Simulation summary

Compound	Symmetry	Theory	Remark	Energy of mixing from CdZn4Se4Te and CdZn4S4Te in the Imm2 structure [meV/atom]
Cd<sub>2</sub>Zn<sub>8</sub>Se<sub>3</sub>S<sub>5</sub>Te<sub>2</sub>	C2, monoclinic	DFT-LDA	doubtful: it includes the strain energy of another functional's geometry	7.274